compound & space group & case & functional & remark & result \\
\hline
(001)-oriented dicalcium silicate surface & P2$_1$/c, monoclinic & O-terminated, with 2 Ca beneath & r2SCAN meta-GGA & - & calculated energy gap at the surface 3.88 eV \\
LiGaN$_4$H$_8$ & P2$_1$, monoclinic & - & r²SCAN+rVV10 & - & calculated E$_g$ (monolayer) 3.79 eV; calculated smallest direct gap of the isolated layer 3.79 eV \\
CdSiP2 & I-42d & interstitial Si, in the growth that favours it most & r²SCAN with HSE06 band edges & further charges may be stable & midgap formation energy 3.90 eV \\
PbTiO3 & C2/c & Ti on Pb's site & r²SCAN with HSE06 band edges & - & unpaired electron number in the q = +2 state 0.00; unpaired electron number in the q = +1 state 1; unpaired electron number in the q = -1 state 1 \\
Hg$_2$MgSe$_3$ & Imm2, orthorhombic & Hg on the Se site (HgSe), Wyckoff 4d, x = 0, y = 0.16, z = 0.25 & r²SCAN+rVV10 with HSE06 band edges & - & (2+/+) double donor level above the valence band 0.95 eV; (2+/+) double donor level below the conduction band 0.02 eV; (+/0) donor level above the valence band 0.96 eV; (+/0) donor level below the conduction band 0.01 eV \\
(111)-oriented La$_4$PTe$_2$S surface & P2/m, monoclinic & terminated by 2 La, with PTe$_2$S beneath & r²SCAN+rVV10 & - & isotropic part of the surface stress tensor (positive for tension) 1.0 N/m \\
SnGa$_4$S$_7$ & Pc, monoclinic & substitutional Sb impurity at the Sn site (SbSn), at the chemical potential limit most favorable to the defect & r²SCAN with HSE06 band edges & - & midgap formation energy 0.47 eV \\
Ba5Cd2Sb4O2 & C2/m & (001) surface, ending in Cd over Sb & r²SCAN+rVV10 & - & work function 3.70 eV \\